DFT results

With r2SCAN+rVV10//rev-vdW-DF2, we obtain for the reaction MoO2Cl2* + H* → MoO2Cl* + HCl* on Mo/Si-terminated tetragonal MoSi2(110) (remark: the same calculation in rev-vdW-DF2 missed its lab check; probably too high; only an estimate, as no saddle converged) an activation barrier from the separately adsorbed reactants of 1.72 eV.

With HSE, we obtain for ZrO2 in the P21/c phase with Ge/(total cations) = 12.5% and the dopants filling adjacent cation sheets one at a time perpendicular to the polar cell's a axis (stress-free, Zr28Ge4O64 cell) a mean static permittivity (at fixed strain) of 19.8, a lowest principal static permittivity (at fixed strain) of 16.7, a middle principal static permittivity (at fixed strain) of 20.5 and a highest principal static permittivity (at fixed strain) of 22.1.

Calculations on CO adsorbed on H-terminated Si(100)-(2×1) with one H per dimer atom (coverage 0.85 per nm², intact) with r2SCAN+rVV10 (remark: at best metastable, as a reacted form is lower in r2SCAN+rVV10) yield a shortest nonbonded distance from adsorbate C to surface Si of 3.56 Å and a largest change in C-O bond length on adsorption of 0.001 Å.

Calculations on the reaction O-InMe(dmp)* + H2O → O-In(OH)(dmp)* + CH4 (co-reactant's ligand exchange; following O-H* + InMe2(dmp) → O-InMe(dmp)* + CH4; the grafted In is bonded to two O of the surface; dmp = 3-dimethylaminopropyl) on a-InGaZnO4 slab with a surface OH concentration of 6.9 per nm² (1.16 nm² cell) with r2SCAN+rVV10 (remark: one patch of a glass that a learned potential made) yield a calculated gap of the thin slab with its surface states (before the step) of 1.83 eV, a calculated gap of the thin slab with its surface states (at the transition state) of 1.16 eV and a calculated gap of the thin slab with its surface states (after the step, with any gaseous product gone) of 1.78 eV.

With HSE06-D3(BJ)//r2SCAN+rVV10, we obtain for the reaction O-H* + RuO4 → O-RuO3(OH)* at a full inhibitor layer of (dimethylamino)trimethylsilane (bound by SiMe3(NMe2) + H* → SiC3H9* + C2H7N; 2.8 per nm²), less one molecule per cell, on amorphous SiO2 with 4.1 OH per nm² (1.45 nm² cell) (remark: not checked against measurements; one patch of a glass that a learned potential made; the slab has a lower form) a transition-state energy (relative to the separated reactants) of 1.14 eV, an activation barrier (from the adsorbed state) of 1.67 eV and a shift of the transition-state energy by the inhibitor (inhibited less uninhibited surface, each at its best site) of 0.34 eV.

Calculations on LiPt [P-6m2, hexagonal] with LAK (remark: not checked against measurements) yield a Fermi surface area summed over both spins of 31.3 Å⁻², a mean Fermi velocity of 9.91 ×10⁵ m/s and a density of states at the Fermi level of 0.281 states/(eV atom).

Calculations on interstitial Ge in a-SiN:H with 20 at.% H (mean over cells' lowest sites) with HSE06 on r2SCAN geometries (remark: not checked against measurements; the glass is a bond-switching model; the guest binds to a flaw of the glass in some cells; a charge between them is left out, as it didn't stay on the guest) yield a transition level above valence band (+4/+2) of 0.01 eV.

Calculations on the aqueous cleavage of the Si-Si bond of SiH2(SiH3)-SiH3 (a cluster model of silicon) by F⁻ (1 further explicit water, etchant at 1 mol/L, associative path) with LC-ωPBE-D3(BJ)/SMD//B3LYP-D4 (remark: this method missed its lab check; no saddle was found, so a constrained structure stands in for it; with so few waters the separated reactants lie too high, so the etchant seems too reactive) yield a Gibbs energy of the third transition state relative to the separated reactants (Si-O forms, 25 °C) of 83.5 kJ/mol.

Calculations on C on O's site in beta-Ga2O3 [C2/m] (on the O site with 3 Ga neighbours at a mean 1.87 Å, net spin 1 μB at charge +5 and 0 μB at charge +4) with HSE06 + one-dimensional multiphonon theory (remark: it has rearranged away from the named sites; the same atoms are lower as another defect; an unsure charge correction; one vibration describes it poorly; other routes probably dominate; depends on where the coupling is taken; such values missed their lab check badly, and real capture can be far faster) yield a direct multiphonon capture cross-section at 300 K (electron capture at charge +5) of 2.9e-19 cm², a direct multiphonon capture cross-section at 150 K (electron capture at charge +5) of 2.2e-19 cm², a direct multiphonon capture cross-section at 450 K (electron capture at charge +5) of 7.7e-19 cm², a direct multiphonon capture coefficient at 300 K (electron capture at charge +5) of 6.4e-12 cm³/s and an activation energy of the capture cross-section near 300 K (electron capture at charge +5) of 0.04 eV.

With ωB97M-V//ωB97X-D3(BJ), we obtain for cleavage of free AlCl2(OH)⁺ into AlCl(OH) and Cl with the charge retained on the Cl fragment (remark: not checked against measurements) a dissociation energy at 0 K of 6.88 eV.

Calculations on a Zn atom (with a share of the trapped electrons; neighbours O at 1.94, 1.96 and 2.03 Å; nearest metal In at 2.64 Å; 2.23 Å from the defect) at an O vacancy (charge 0; the missing O was bonded to 2 In and 2 Zn; nearest metals In at 1.4 Å, Zn at 2.2 Å, Zn at 2.6 Å, Zn at 2.6 Å and In at 2.7 Å) in amorphous In-Ga-Zn oxide (In:Ga:Zn = 5:1:6) with LAK ΔSCF on r2SCAN geometries (remark: not checked against measurements; a learned potential made the glass) yield a core-level Zn 2p binding-energy shift (relative to its element's mean in the defect-free film) of 0.07 eV.

With rev-vdW-DF2, we obtain for the band of the bend of OH bonded to two Hf (the lower in wavenumber of 2 such; one mode per cell) at the reacting site before the step Mo(CO)6 → Mo(CO)5* + CO on OH-covered monoclinic HfO2(-111) (2.3 terminal OH nm⁻², 2.3 bridging OH nm⁻²) (1.3 nm² cell) (remark: not checked against measurements) an infrared intensity (per cell, field normal to the surface) of 31 km/mol.

With transition-state theory on r2SCAN+rVV10 with PBEsol's prefactor, we obtain for an isolated Ru adatom at the B-type step of Ru(0001), triangular microfacet, with every third step-edge site occupied by Cu (remark: this method missed its lab check on barriers; the program warned about an electronic state; functionals disagree on its spin; the slab's magnetism may be an artefact; the added element's arrangement is assumed; the prefactor is assumed, and may be tenfold off) a rate per path of descending the step by exchange (25 °C) of 2.6e+08 s⁻¹, a rate per path of descending the step by exchange (100 °C) of 1.8e+09 s⁻¹, a rate per path of descending the step by exchange (250 °C) of 1.5e+10 s⁻¹ and a rate per path of descending the step by exchange (400 °C) of 5.1e+10 s⁻¹.

Calculations on an O atom (bonded to 4 In at 2.12 to 2.29 Å) in amorphous phase of In-Ga-Zn-O with 3:1:1 cation stoichiometry (defect-free, quenched sample 3) with r2SCAN with semicore states (remark: such values missed their lab check; a learned potential made the glass) yield a quadrupole coupling C_Q of ¹⁷O of 2.89 MHz.

With r²SCAN, we obtain for an O atom (bonded to 1 In and 3 Zn; 3.36 Å from the defect) at an O vacancy (charge +2; the missing O was bonded to 1 In, 1 Ga and 1 Zn; nearest metals Zn at 2.1 Å, Ga at 2.7 Å, In at 2.9 Å, Zn at 3.4 Å and Ga at 3.5 Å) in amorphous In-Ga-Zn oxide (In:Ga:Zn = 1:2:1) (remark: such values missed their lab check; a learned potential made the glass; includes a lasting rearrangement of the glass) a quadrupole coupling C_Q of ¹⁷O of -1.56 MHz and a field-gradient asymmetry η of 0.63.

With r2SCAN-D4//ωB97X-D3(BJ), we obtain for the gas-phase dissociative electron attachment e⁻ + GaMe2(NiPr2) → GaMe(NiPr2)⁻ + CH3 (remark: not checked against measurements) a thermochemical threshold energy at 0 K of 1.83 eV.

Calculations on one H2 molecule in Nb2O5 (amorphous) (at one cell's bottleneck, in a ring of 5 Nb and 5 O atoms, centred 1.75 Å from the nearest atom of the undisturbed glass, closest contact H to O 2.12 Å) with PBE0-D3(BJ) on r2SCAN+rVV10 geometries (remark: not checked against measurements; a learned potential made the glass) yield a barrier to permeation (highest point of the easiest path through the glass, relative to the free gas) of 0.82 eV and a barrier to diffusion (highest point of the easiest path through the glass, relative to the lowest site) of 0.98 eV.

With harmonic transition-state theory on RPBE//rev-vdW-DF2, we obtain for the reaction RhCl2(a) → RhCl(a) + Cl(a) on RhSi(011) in the MnP structure with Si termination (axes b < a < c) (remark: no saddle was found on the path) a log10 of the backward rate constant in s⁻¹ (300 °C, per site at unit coverages) of 7.0.

Calculations on an isolated system of one neutral titanium atom and one neutral palladium atom (lowest electronic state found, classical scattering by the repulsive part of the potential, by centre-of-mass energy) with scalar-relativistic r2SCAN (remark: not checked against measurements) yield a momentum-transfer cross section (at 100 eV) of 3.79 Å², a momentum-transfer cross section (at 300 eV) of 2.42 Å², a momentum-transfer cross section (at 1000 eV) of 1.36 Å² and a momentum-transfer cross section (at 3000 eV) of 0.701 Å².

Calculations on gaseous MoCp2Cl⁺ (singlet, cation of: chlorobis(cyclopentadienyl)molybdenum) with B2GP-PLYP-D3(BJ)//ωB97X-D3(BJ) (remark: a ground state's spin is unsure) yield an electronic energy of the triplet relative to the singlet of 0.23 eV.

Calculations on an O atom (bonded to 3 Al at 1.76 to 1.93 Å; 4.4 Å from the defect's centre; 1.4 Å into the amorphous Al2O3 from the interface at the N face (000-1) of Al0.25Ga0.75N) at an O vacancy (charge +2; 1.1 Å into the amorphous Al2O3 from the interface at the N face (000-1) of Al0.25Ga0.75N) in a stack of Al2O3-covered Al0.25Ga0.75N(0001) with r2SCAN ΔSCF on HSE06 geometries (remark: atoms' shifts narrowly missed their lab check; one small model of the interface; the glass has partly ordered; includes a wider rearrangement of the stack; not converged with the cell's size) yield a core-level O 1s binding-energy shift (relative to the mean line inside the amorphous Al2O3 without the defect) of 0.30 eV.

With B2GP-PLYP-D3(BJ)//ωB97X-D3(BJ), we obtain for electron-impact ion-pair formation from gas-phase V(SiH3)3 yielding rearranged V(SiH3)2⁺ and the SiH3⁻ anion (remark: not checked against measurements; spin-contaminated) a thermochemical threshold energy at 0 K of 6.05 eV.

Calculations on the reaction N-H* + Ru(EtCp)(dmpd) → N-Ru(dmpd)* + EtCpH (Ru(EtCp)(dmpd) = (2,4-dimethylpentadienyl)(ethylcyclopentadienyl)ruthenium) on AlN(0001) with 3/4 ML NH2 and 1/4 ML NH3 on the top-layer Al atoms (1.00 nm² cell) with r2SCAN+rVV10 (remark: not checked against measurements; the polar slab has an unscreened field) yield a reaction energy (from the separated reactants to the adsorbed products) of 2.30 eV, a reaction energy (from the separated reactants to the separated products) of 3.75 eV, a reaction energy (from the separated reactants to the separated products, with the surface annealed) of 0.57 eV and a desorption energy of the gaseous product of 1.45 eV.

Calculations on the reaction Mo(NH2)F3* → Mo(HF)(NH)F2* on Mo/N-terminated β-Mo2N(001) with RPBE//rev-vdW-DF2 (remark: only an estimate, as no saddle converged) yield an activation barrier from the adsorbed reactant of 2.00 eV.